{"compound": "GaMg7", "space_group": "No. 187", "method": "HSE", "density of states within about 0.2 eV of the Fermi energy [states/eV per atom]": 0.321}
{"compound": "Ag2SrP4", "space_group": "No. 139", "method": "mBEEF", "density of states within about 0.2 eV of the Fermi energy [states/eV per atom]": 0.324}
{"compound": "CuSr2S3", "space_group": "No. 71", "system": "same cell size and shape as Ba2CuS3", "method": "GGA-PBEsol", "density of states within about 0.2 eV of the Fermi energy [states/eV per atom]": 0.123}
{"compound": "InAg2Au3", "space_group": "No. 187", "system": "+1.5% [11-20]/[0001] shear strain", "method": "DFT-LDA", "density of states within about 0.2 eV of the Fermi energy [states/eV per atom]": 0.285}
{"compound": "AgTi2", "space_group": "No. 139", "system": "ε_[001] = -1%, uniaxial", "method": "TM", "density of states within about 0.2 eV of the Fermi energy [states/eV per atom]": 0.582, "mean magnitude of the group velocity on the Fermi surface [10⁵ m/s]": 3.623}
{"compound": "SrAu3Zn2", "space_group": "P6/mmm", "method": "HSE", "density of states within about 0.2 eV of the Fermi energy [states/eV per atom]": 0.333}
{"compound": "AuNb3", "space_group": "No. 65", "method": "rev-vdW-DF2", "density of states within about 0.2 eV of the Fermi energy [states/eV per atom]": 0.724, "mean magnitude of the group velocity on the Fermi surface [10⁵ m/s]": 4.472}
{"compound": "Al3Rh2Nb", "space_group": "No. 123", "system": "(001)-plane biaxial strain: +1%", "method": "r²SCAN", "density of states within about 0.2 eV of the Fermi energy [states/eV per atom]": 0.376, "strain-induced change in total energy [meV atom⁻¹]": 2.559, "direction-averaged in-plane stress σip (positive for tension) [GPa]": 2.755}
{"compound": "Ru3HfTaTi", "space_group": "No. 156", "method": "SOGGA", "density of states within about 0.2 eV of the Fermi energy [states/eV per atom]": 0.606}
{"compound": "platinum", "space_group": "No. 166", "method": "HSE", "density of states within about 0.2 eV of the Fermi energy [states/eV per atom]": 1.108, "mean magnitude of the group velocity on the Fermi surface [10⁵ m/s]": 5.853}
{"compound": "PdPtScY", "space_group": "No. 216", "method": "optB86b-vdW", "density of states within about 0.2 eV of the Fermi energy [states/eV per atom]": 0.634, "mean magnitude of the group velocity on the Fermi surface [10⁵ m/s]": 5.812}
{"compound": "Sc2RuIn", "space_group": "P4/mmm", "system": "at 1.5 GPa", "method": "SCAN", "density of states within about 0.2 eV of the Fermi energy [states/eV per atom]": 0.329, "mean magnitude of the group velocity on the Fermi surface [10⁵ m/s]": 5.919}
{"compound": "Ni2CaSiAs", "space_group": "No. 107", "method": "r2SCAN+rVV10", "density of states within about 0.2 eV of the Fermi energy [states/eV per atom]": 0.601}
{"compound": "In3AlSb2As2", "space_group": "R3m", "system": "+2.4% biaxial strain in the (0001) plane, other dimensions held", "method": "DFT-LDA", "density of states within about 0.2 eV of the Fermi energy [states/eV per atom]": 0.044}
{"compound": "CuPt", "space_group": "No. 59", "system": "same cell size and shape as PtPd", "method": "DFT-LDA", "density of states within about 0.2 eV of the Fermi energy [states/eV per atom]": 0.930, "mean magnitude of the group velocity on the Fermi surface [10⁵ m/s]": 3.383}
{"compound": "Y3As2", "space_group": "R-3m", "method": "HSE12s", "density of states within about 0.2 eV of the Fermi energy [states/eV per atom]": 0.690}
{"compound": "AlCuLa2", "space_group": "No. 25", "method": "WC", "density of states within about 0.2 eV of the Fermi energy [states/eV per atom]": 0.715, "mean magnitude of the group velocity on the Fermi surface [10⁵ m/s]": 3.060}
{"compound": "Ir2HfTiY", "space_group": "No. 119", "system": "same cell size and shape as YTiNbIr2", "method": "HSE12", "density of states within about 0.2 eV of the Fermi energy [states/eV per atom]": 0.568}
{"compound": "AlPd2La", "space_group": "No. 59", "method": "r²SCAN", "remark": "doubtful", "density of states within about 0.2 eV of the Fermi energy [states/eV per atom]": 0.478}
{"compound": "AlPtZr", "space_group": "No. 189", "method": "BLYP", "density of states within about 0.2 eV of the Fermi energy [states/eV per atom]": 0.465}
{"compound": "ScGd3C", "space_group": "No. 221", "system": "same cell size and shape as Gd3ScO", "method": "TM", "density of states within about 0.2 eV of the Fermi energy [states/eV per atom]": 1.293, "spin polarisation near the Fermi level [%]": 11.44, "maximum atom-resolved spin moment [Bohr magnetons]": 6.925}
{"compound": "CuPdSb2", "space_group": "No. 164", "system": "same cell size and shape as PdAuSb2", "method": "AM05", "density of states within about 0.2 eV of the Fermi energy [states/eV per atom]": 0.391, "mean magnitude of the group velocity on the Fermi surface [10⁵ m/s]": 7.413}
{"compound": "LiRhIn2", "space_group": "Fm-3m", "method": "vdW-DF", "density of states within about 0.2 eV of the Fermi energy [states/eV per atom]": 0.446, "mean magnitude of the group velocity on the Fermi surface [10⁵ m/s]": 7.779}
{"compound": "Rh2LiGe", "space_group": "No. 225", "method": "WC", "density of states within about 0.2 eV of the Fermi energy [states/eV per atom]": 0.260, "mean magnitude of the group velocity on the Fermi surface [10⁵ m/s]": 8.340}